{"formula": "LaSrNaBr6", "sg": "P3", "case": "neutral H in an interstitial position, 27-atom supercell", "xc": "HSE", "maximum displacement of a host atom from its unrelaxed position [angstrom]": 0.099}
{"formula": "NbHf4C2N3(110)", "sg": "I4mm", "case": "4.5 Å thick layer", "xc": "HSE", "density of states within about 0.2 eV of the Fermi energy [states/eV per atom]": 0.377}
{"formula": "Ga2Rh3La", "sg": "P6/mmm", "case": "neutral La vacancy, 36-atom supercell", "xc": "r²SCAN", "density of states within about 0.4 eV of the Fermi energy [states/eV per atom]": 0.462}
{"formula": "TiMo5Nb6", "sg": "Immm", "xc": "r²SCAN", "density of states within about 0.4 eV of the Fermi energy [states/eV per atom]": 0.865}
{"formula": "AlMoWTi(110)", "sg": "F-43m", "case": "4.4 Å thick layer", "xc": "rev-vdW-DF2", "work function [eV]": 4.65}
{"formula": "AlGaPAs", "sg": "Pmm2", "case": "neutral Ga-on-As antisite defect, supercell size: 32 atoms, reference: pure elements", "xc": "GGA-PBEsol", "formation energy E_f [eV]": 2.63}
{"formula": "NbSi", "sg": "P213", "case": "(001) surface, 10.0 Å film", "xc": "HSE12s+SOC", "density of states within about 0.2 eV of the Fermi energy [states/eV per atom]": 0.415}
{"formula": "Zr5NO2", "sg": "C2/c", "case": "(100) surface, 10.1 Å film", "xc": "r2SCAN+rVV10", "work function [eV]": 3.29}
{"formula": "Sc3P", "sg": "Pnma", "case": "substitutional Mg impurity at the Sc site (3-fold site), 1-in-24 replacement", "xc": "r²SCAN", "density of states within about 0.4 eV of the Fermi energy [states/eV per atom]": 0.899}
{"formula": "ZnZr4Hf(101)", "sg": "P4/mmm", "case": "12.2 Å thick layer", "xc": "r2SCAN+SOC", "density of states within about 0.2 eV of the Fermi energy [states/eV per atom]": 1.250}
{"formula": "MoZr2SnS8", "sg": "C2/m", "case": "neutral Sn-on-Zr antisite defect, supercell size: 24 atoms, reference: pure elements", "xc": "LDA", "remark": "doubtful: it includes the strain energy of another functional's geometry", "formation energy E_f [eV]": 3.73}
{"formula": "ZnBe3S3Se", "sg": "R3m", "xc": "MN15", "theoretical widest gap in the density of states around EF [eV]": 3.834, "theoretical HOMO-LUMO gap [eV]": 3.834}
{"formula": "Ge4SiC", "sg": "I-4m2", "case": "substitutional Ga impurity at the Ge site (next to 2 C and 2 Ge), 1-in-20 replacement", "xc": "GGA-PBEsol", "substitutional energy [eV]": -0.28}
{"formula": "Cs2Sb2Al2O7", "sg": "P-3m1", "case": "substitutional K impurity at the Cs site, 1-in-6 replacement", "xc": "GGA-PBEsol", "substitutional energy [eV]": 0.10}
{"formula": "MgAg2SnSe4", "sg": "I-42m", "xc": "GGA-PBEsol", "theoretical widest gap in the density of states around EF [eV]": 0.465, "theoretical HOMO-LUMO gap [eV]": 0.000}
{"formula": "GaAuZr", "case": "(11-20)-oriented film, thickness of about 9 Å, with substitution of the outermost Au by Cu", "xc": "r²SCAN", "density of states within about 0.2 eV of the Fermi energy [states/eV per atom]": 0.833}
{"formula": "Sn2CdPbTe4", "sg": "C2/m", "xc": "HSE", "theoretical lowest direct bandgap [eV]": 1.045}
{"formula": "CuKH2", "sg": "C2/m", "case": "neutral H vacancy (site 1 of 2), 32-atom supercell", "xc": "HSE", "theoretical widest gap in the density of states around EF [eV]": 0.811, "theoretical HOMO-LUMO gap [eV]": 0.811, "net μ_spin per cell [μ_B]": 1, "largest atomic spin magnetic moment [μ_B]": 0.022}
{"formula": "WSe2", "case": "free-standing 2D crystal", "xc": "r²SCAN", "IP [eV]": 5.33}
{"formula": "NbLuO4(001)", "sg": "C2/m", "case": "13.5 Å thick layer", "xc": "HSE", "theoretical energy gap [eV]": 4.78}
{"formula": "Au2Ba(100)", "sg": "I4_1/amd", "case": "8.9 Å thick layer", "xc": "HSE12", "density of states within about 0.2 eV of the Fermi energy [states/eV per atom]": 0.358}
{"formula": "infinite-layer CuCaO2", "case": "neutral interstitial O, supercell size: 32 atoms, reference: pure elements", "xc": "GGA-PBEsol", "formation energy E_f [eV]": 0.90}
{"formula": "TiWO4(110)", "sg": "Pmc2_1", "case": "3.6 Å thick layer", "xc": "r²SCAN", "IP [eV]": 4.97}
{"formula": "Hf5Ga2C3", "sg": "C2/m", "case": "Si substituting for C (site 2 of 2), 1 in 9", "xc": "PET-OMat-S (machine-learned potential)", "substitutional energy [eV]": 2.79}